crystal, space group, system, theory, remark, result
CrO2F2 (chromium difluoride dioxide), "P2_1/c, #14", "Nb_Cr defect, 1 in 8", optB88-vdW, -, cell spin magnetic moment 1 Bohr magnetons; largest single-site spin moment (m_max) 0.551 Bohr magnetons
VMgO2, "C2/m, #12", "neutral Li_i defect, 32-atom cell", HSE06, doubtful, cell spin magnetic moment 0.250 Bohr magnetons; largest single-site spin moment (m_max) 2.564 Bohr magnetons
Ti2HfMgO7, "C2, #5", "neutral Li_i defect, 33-atom cell", r2SCAN, -, cell spin magnetic moment 1 Bohr magnetons; largest single-site spin moment (m_max) 0.320 Bohr magnetons
Cd3MgTe4, "Pm, #6", "Cd-site vanadium (site 3 of 3), 1 in 12", TM, -, cell spin magnetic moment 3 Bohr magnetons; largest single-site spin moment (m_max) 2.518 Bohr magnetons
SnCo2Mn, "Fm-3m, #225", "Cu_Co defect, 1 in 16", r2SCAN, doubtful, cell spin magnetic moment 42.64 Bohr magnetons
Zn2Cd3S3Te2, "Cm, #8", "Ga_Cd defect (site 3 of 3), 1 in 9", LDA, "doubtful: the moment doesn't fit the electron count, so bands are partly filled on this k-mesh", cell spin magnetic moment 0.680 Bohr magnetons; largest single-site spin moment (m_max) 0.114 Bohr magnetons
Al5As2Sb3, "R3m, #160", "neutral V_Al defect (site 1 of 5), 40-atom cell", DD-r2SCANH, doubtful, cell spin magnetic moment 0.250 Bohr magnetons; largest single-site spin moment (m_max) 0.061 Bohr magnetons
Ru2Ni3Cu2, R-3m, "Au substituting for Ni (next to 12 Ni), 16.7% Au", r2SCAN, doubtful, cell spin magnetic moment 2.427 Bohr magnetons